crystal, system, theory, remark, "log₁₀(r(TiN(100))/r(Si3N4)), T = 250 °C", "log₁₀(r(TiN(100))/r(Si3N4)), T = 350 °C"
pristine TiN(100) compared to amorphous Si3N4 bearing NH2 (4.3 nm⁻²) and NH (4.3 nm⁻²), "initial uptake of (1-ethyl-1,4-cyclohexadiene)(ethylbenzene)ruthenium after the inhibitor butanal (100 Pa; a layer with a one-molecule gap in each cell wherever it stays), at 10 Pa precursor", transition-state theory on r2SCAN+rVV10 (no better than guessing on published processes), "this method missed its lab check on sticking probabilities; first steps on ideal surfaces, not a film's selectivity; one patch of a glass that a learned potential made; the slab has a lower form; this approach missed its lab check on selectivity; uptake on Si3N4 is rough; uptake on TiN(100) is rough", -11.3, -10.0